Simulation summary

LaO6Y3 [R3], -1.5% biaxial strain parallel to (0001)
functional: PBEsol
average volume per atom: 14.7 Å³ per atom